Computed values

Calculations on the aqueous reaction of H2SO5 with GeH(GeH3)(OH)-GeH3 (a model cluster for germanium) that oxidizes the Ge–Ge bond (3 further explicit waters, etchant at 1 mol/L, its parts already together, an alternative to the lowest path found, one-step oxidation) with r²SCAN-D4/SMD//B3LYP-D4 (remark: this method missed its lab check; ωB97M-V's barriers for Ge and SiGe are far above those from measured etch rates) yield a Gibbs energy barrier at 25 °C (largest rise from the reactants or any minimum reached first) of 53.0 kJ/mol.

Calculations on the etch step (*O)3Si(OH) + HF(g) + NH3(g) → (*O)2SiF(OH) + *OH + NH3(g) (HF breaking the Si-O back bond, with NH3 as the proton's relay) on amorphous SiO2 carrying 2.1 O-bound trimethylsilyl groups and 2.1 OH on each square nanometer (at the Si that starts bonded to O at 1.60, O at 1.61, O at 1.62 and O at 1.65 Å, whose 1.61 Å bond breaks, 1.45 nm² cell) with rev-vdW-DF2//r²SCAN+rVV10 (remark: r2SCAN+rVV10 missed its lab check on barriers; a lower path may exist; one patch of a glass that a learned potential made; one site of one small amorphous model) yield a transition-state energy (relative to the separated reactants) of 0.21 eV and a reverse barrier (from an intermediate) of 0.14 eV.

With rev-vdW-DF2, we obtain for CH3OH adsorbed on the Rh(111) surface precovered with 9.9 × 10^14 F atoms/cm² (1.01 nm² cell) a shortest bond from adsorbate O to surface Rh of 2.09 Å, a longest C-H bond length within the adsorbate of 1.10 Å, a C-O bond length within the adsorbate of 1.45 Å and a O-H bond length within the adsorbate of 1.01 Å.

Calculations on GaP (F-43m) with Si on 1.56% of the Ga sites (3.9×10²⁰ cm⁻³) (periodic array of neutral dopants, at the undoped r2SCAN lattice) with r2SCAN (remark: the same calculation in HSE06 missed its lab check) yield a change from spin-orbit coupling in the optical effective mass (undoped host with as many electrons in rigid bands) of 0.0 %.

With HSE06, we obtain for a rhodium-for-zinc substitution in ZnSe (with the pure elements as reservoirs) (remark: a hybrid suits this metal reservoir poorly; not checked against measurements) a formation energy with Fermi level in mid gap of 2.01 eV, a most stable charge with Fermi level in mid gap of 0.00 e, a formation energy with Fermi level at valence band top (charge +1) of 1.73 eV, a formation energy with Fermi level at valence band top (charge 0) of 2.01 eV and a formation energy with Fermi level at valence band top (charge -1) of 3.86 eV.

Calculations on the complex formed by a boron-for-magnesium substitution and a titanium-for-magnesium substitution in MgO (charge +2, spin 1/2, about C1 symmetry, nucleus: B with 3 O at 1.40 Å and 3 Mg at 2.43 Å, part of the defect, 3.67 Å from the atom with the most spin) with PBEsol on HSE06 geometries yield an isotropic ¹¹B hyperfine coupling a of 0.15 MHz, an axial ¹¹B hyperfine coupling b (A∥ = a + 2b) of 0.50 MHz, a quadrupole coupling eQVzz/h of ¹¹B of 3.20 MHz and a net spin on the atom (in its Voronoi cell) of 0.000 electrons.

With LAK on r²SCAN geometries, we obtain for an O atom (bonded to 3 In and 1 Ga at 1.90 to 2.26 Å) in a-InGaZnO (In:Ga:Zn = 4:1:1) (defect-free, quenched sample 5) (remark: such values missed their lab check; a learned potential made the glass) a quadrupole coupling C_Q of ¹⁷O of -2.57 MHz.

With r²SCAN on r²SCAN+rVV10 geometries, we obtain for one CO molecule in amorphous GeSe2 network (remark: not checked against measurements; a learned potential made the glass; in some cells counted from a lower form of the glass) a solution energy at the lowest site (from the free gas, negative if bound, median over 5 cells) of -0.06 eV.

Calculations on a Zn atom (bonded to 4 O at 1.94 to 2.03 Å) (the lower in coupling of 2 such) in amorphous GaZnO_x (Ga/Zn = 1/5) (defect-free, quenched sample 7) with r²SCAN with semicore states (remark: such values missed their lab check; a learned potential made the glass) yield a quadrupole coupling C_Q of ⁶⁷Zn of 16.1 MHz.

Calculations on a C atom (in C9H17N2Zr; bonded to H, 2 C and Zr; one of 5 alike) of the adsorbed product of the step ZrCp(NMe2)3 → Zr(C5H5)(NMe2)2* + NMe2* on bare monoclinic HfO2(-111) (coverage 0.76 per nm²) with r²SCAN ΔSCF on r²SCAN+rVV10 geometries (remark: its lab check passed, but had no case like this; the product may have lower forms) yield a core-level C 1s binding energy (from the vacuum level of the adsorbate-free surface, calibrated to one measured line) of 290.19 eV.

With PBE0-D3(BJ)/SMD//B3LYP-D4, we obtain for HF2⁻-induced splitting of GaF2(H2O)-NHGa(OH)2(H2O) (GaN model cluster) at its Ga–N bond under aqueous conditions (3 further explicit waters, etchant at 1 mol/L, a path on which the metal first binds the new group) (remark: this method missed its lab check; includes the metal's uptake of water; the metal may hold too few waters; forms with a further bridge, which can be much lower, were left out) a Gibbs energy of the reactant complex relative to the separated reactants (25 °C) of -14.2 kJ/mol, a Gibbs energy of the first transition state relative to the separated reactants (Ga-F forms, 25 °C) of 14.4 kJ/mol, a Gibbs energy of the first intermediate relative to the separated reactants (with the bond whole and a new group other than water on the metal, 25 °C) of -5.6 kJ/mol, a Gibbs energy of the second transition state relative to the separated reactants (Ga-F forms, 25 °C) of 4.0 kJ/mol, a Gibbs energy of the second intermediate relative to the separated reactants (with the bond whole and a new group other than water on the metal, 25 °C) of -33.7 kJ/mol and a Gibbs energy of the product complex relative to the separated reactants (25 °C) of -27.8 kJ/mol.

With RPBE on rescaled r²SCAN geometries, we obtain for F trapped at a vacancy of C in Mo2C (Pbcn) (F next to 4 Mo and 2 C, including the vacancy's formation, F taken from F2 gas, removed C referred to the pure element) (remark: not checked against measurements) a solution energy (without zero-point energy) of 1.36 eV and a solution energy (with zero-point energy from r2SCAN) of 1.41 eV.

Calculations on the reaction Ni(CH3C(O)CHC(CH2)O)(acac)* → Ni(acac)* + CH3C(O)CHC(CH2)O* on Ni/Si-terminated NiSi(010) (axes b < a < c) (acac: acetylacetonate) with optB88-vdW//rev-vdW-DF2 (remark: this method puts whole depositions too far uphill) yield a reaction energy (each species adsorbed separately) of -0.77 eV.

Calculations on Sc on Al's site next to a vacancy of Al in wurtzite AlN (P63mc) (net spin 1 μB at charge -2 and 0 μB at charge -3, in a metastable form at charge -2) with DD-r²SCAN (remark: such values missed their lab check) yield a vertical emission energy if radiative (electron capture at charge -2) of 2.42 eV, a vertical photoionization energy (electron release from charge -3) of 4.17 eV, a vertical emission energy if radiative (hole capture at charge -3) of 2.48 eV and a vertical photoionization energy (hole release from charge -2) of 4.23 eV.

Calculations on polar orthorhombic (Pca21) HfO2 with Sr on 3.12% of the cation sites, compensating vacancies on 1.56% of the O sites and uncompensated vacancies on 1.56% of the O sites (stress-free, one quasi-random Hf31SrO62 cell, uniform polarization reversal through the tetragonal structure) with HSE06 on r²SCAN+rVV10 geometries (remark: not checked against measurements; the tetragonal structure is distorted) yield a switching barrier of 65.0 meV per formula unit.

With LAK with a full core hole on r²SCAN geometries, we obtain for an O atom (neighbours Ga at 1.84 Å (which has 4 O), Ga at 1.86 Å (4 O), Ga at 2.16 Å (5 O), Zn at 2.29 Å (5 O)) in amorphous GaZnO_x (Ga/Zn = 5/1) (defect-free, quenched sample 2, 1 eV broadening, energy scale calibrated to ZnO's measured peak) (remark: not checked against measurements; a learned potential made the glass) a peak cross-section of the O K-edge absorption (1st of 2 peaks) of 1.19 Mb and a peak cross-section of the O K-edge absorption (2nd of 2 peaks) of 0.52 Mb.

With DD-PBE0 on HSE06 geometries, we obtain for the complex formed by a chlorine-for-oxygen substitution and a fluorine-for-oxygen substitution in alpha-Al2O3 (charge +1, spin 1/2, about C1 symmetry, nucleus: O with 4 Al at 1.85 to 1.98 Å, 1.85 Å from the atom with the most spin) (remark: this charge is never the stable one) an isotropic ¹⁷O hyperfine coupling a of -53.9 MHz, an axial ¹⁷O hyperfine coupling b (A∥ = a + 2b) of -3.69 MHz, a quadrupole coupling eQVzz/h of ¹⁷O of 2.69 MHz and a net spin on the atom (in its Voronoi cell) of 0.031 electrons.

Calculations on yttrium-doped HfO2 in the polar Pca2_1 phase, Y on 12.5% of cation sites with compensating V_O on 3.12% of O sites ((001) film at -2% biaxial strain, one quasi-random Hf28Y4O62 cell, uniform polarization reversal with oxygen crossing the cation planes, through Pbcm) with LDA (remark: not checked against measurements) yield a switching barrier of 192.5 meV per formula unit, an energy of the reversed state relative to the start, with the dopants left in place of 21.0 meV per formula unit and a spontaneous polarization (half the charge switched along c) of 73.9 μC/cm².

Calculations on an oxygen–yttrium divacancy in C-type Y2O3 (charge 0, spin 1/2, on the Y site with 6 O at a mean 2.28 Å, about C1 symmetry, nucleus: Y with 6 O at 2.21 to 2.36 Å, 2.34 Å from the atom with the most spin) with HSE06 (remark: this charge is never the stable one) yield a net spin on the atom (in its Voronoi cell) of -0.007 electrons, a net s spin on the atom (in its PAW sphere) of -0.001 electrons, a net p spin on the atom (in its PAW sphere) of -0.004 electrons, a net d spin on the atom (in its PAW sphere) of -0.009 electrons and a net f spin on the atom (in its PAW sphere) of 0.001 electrons.

With ωB97M-V/SMD//B3LYP-D4, we obtain for Ge-H bond cleavage in GeH(SiH3)2-H (SiGe cluster model) by aqueous NH2O⁻ (3 further explicit waters, etchant at 1 mol/L, direct path with no adduct) (remark: this method missed its lab check) an electronic energy of the reactant complex relative to the separated reactants of -26.5 kJ/mol, an electronic energy of the transition state relative to the separated reactants (Ge-O forms, Ge-H breaks and 2 H transfers) of 79.0 kJ/mol and an electronic energy of the product complex relative to the separated reactants of -8.5 kJ/mol.

Calculations on the first transition state in the aqueous cleavage of the Si-O bond of Si(CH3)2(OH)-OSi(OH)3 (a cluster model of a low-k organosilicate) by H3PO4 with H3O⁺ (3 further explicit waters, etchant at 1 mol/L, its parts already together, associative path; at this point: Si-O forms) with ωB97M-V/SMD//B3LYP-D4 yield a Si-O Wiberg bond order (bond to the leaving group) of 0.72, an intrinsic atomic orbital charge on the central Si of 1.67 e, an intrinsic atomic orbital charge on the leaving O of -1.00 e and a Si-O Wiberg bond order (forming bond) of 0.20.

Calculations on an intermediate of the gas-phase ligand exchange Rh(hfac)(CO)2 + Si2H6 → RhH(CO)2 + CF3C(O)CHC(CF3)OSiH2SiH3 (singlet, whose only reacting bonds are the old Rh-O and the new Rh-H; hfac: hexafluoroacetylacetonate) with ωB97X-D3(BJ) yield a Si-O distance (bond that the reaction forms) of 3.30 Å and a Si-O Mayer bond order (bond that the reaction forms) of 0.04.

Calculations on an isolated slab with 5 metal-atom layers built from bulk P42/nmc ZrO2 in the (101) orientation (indexed on a 3.6 × 3.6 × 5.2 Å cell, with 3 NH3 taken up on each face per 45 Å² cell) with PBEsol on r²SCAN+rVV10 geometries (remark: not checked against measurements) yield a surface energy (mean of both faces, relative to the crystal and free NH3 at 0 K) of 0.27 J/m².

With HSE06, we obtain for a Si dangling bond (backed by three Si, a centre of the Pb family) with As in place of the Si near the interface of interface between Si4O5N2 and Si(001) (0.9 Å into the Si from interface 1) (remark: one site in one model; shallow levels aren't counted) a stable charge across the gap of Si of 0.00 e.

With LAK ΔSCF on r²SCAN geometries, we obtain for an O atom (neighbours Ga at 1.85 Å (which has 4 O), Ga at 1.87 Å (4 O), Zn at 2.07 Å (5 O); 2.59 Å from the defect) at interstitial H (charge -1; as H on metal; nearest metals Zn at 1.7 Å, Zn at 1.7 Å, Ga at 2.6 Å, Ga at 3.0 Å and Zn at 3.4 Å) in amorphous GaZnO_x (Ga/Zn = 1/1) (remark: not checked against measurements; a learned potential made the glass; the structure isn't a minimum in HSE06; usually not the lowest form at this charge; without the cell's charged background, about 0.2 eV higher per unit of positive charge) a core-level O 1s binding-energy shift (relative to its element's mean in the defect-free film) of 0.05 eV.

With ωB97X-D3(BJ), we obtain for the gas-phase protolysis Ta(OH)Br4 + H2O → Ta(OH)2Br3 + HBr an activation entropy at 298 K and 1 bar (from separated reactants, singlet path) of -154.3 J/(mol K) and a zero-point contribution to the activation enthalpy (from separated reactants, singlet path) of -4.6 kJ/mol.

Calculations on the complex formed by a nitrogen-for-oxygen substitution and a nitrogen-for-oxygen substitution in rhombohedral LaAlO3 (R-3c, #167) (charge 0, C1 symmetry, atom: the other of the defect's two N, with 1 N, 1 Al and 2 La as neighbours) with r2SCAN yield a single-atom (Einstein) wavenumber (stiffest axis, with all other atoms held) of 655 cm-1, a single-atom (Einstein) wavenumber (middle axis, with all other atoms held) of 512 cm-1 and a single-atom (Einstein) wavenumber (softest axis, with all other atoms held) of 406 cm-1.

Calculations on the etch step *CoF + *F → CoF2(g) (the Co is an adatom, and takes F from the terrace) on Co(0001) with its terrace covered by 1.2 F per nm² (0.84 nm² cell) with transition-state theory on rev-vdW-DF2//r²SCAN+rVV10 (remark: not checked against measurements; the products lie above the transition state) yield a log10 of the rate constant of crossing the barrier in s⁻¹ (from the start of the path, 25 °C) of 6.3, a log10 of the rate constant of crossing the barrier in s⁻¹ (from the start of the path, 250 °C) of 9.1 and a log10 of the rate constant of crossing the barrier in s⁻¹ (from the start of the path, 600 °C) of 10.7.

With harmonic transition-state theory on RPBE//rev-vdW-DF2, we obtain for the reaction Ru(tmm)(CO)3* → Ru(tmm)(CO)2* + CO* on Ru(10-15) precovered with 8.9 NH per nm² (1.69 nm² cell, tmm: trimethylenemethane) (remark: may be too fast, as any rise to the separated fragments isn't counted) a log10 of the reaction probability per collision from the gas (300 °C, if the layer doesn't block it) of -20.8.

With HISS, we obtain for a copper-for-titanium substitution in rutile TiO2 (net spin 3 μB at charge 0 and 2 μB at charge -1) (remark: the same atoms are lower as another defect; a real capture probably passes through an excited state; depends on the cell's size; the host also self-traps holes; from an extrapolated curve; such barriers missed their lab check, and real ones can be far lower) a classical capture barrier from the configuration-coordinate curves (hole capture at charge -1) of 0.05 eV and a Marcus capture barrier (hole capture at charge -1) of 0.03 eV.

With r2SCAN, we obtain for a vacancy of Sb next to interstitial H in zinc-blende GaSb (F-43m) (charge 0, Cs symmetry, local vibrational mode: the 3rd highest of 3, a bend or wag of H across its bond to Ga) a harmonic wavenumber of 477 cm-1, a harmonic wavenumber (64-site cell, one k-point) of 484 cm-1 and a harmonic wavenumber (D in place of the defect's H) of 342 cm-1.

With r²SCAN+rVV10, we obtain for Co/Pt(100), single adatom at a close-packed step an energy at the step's foot relative to the terrace of -0.166 eV.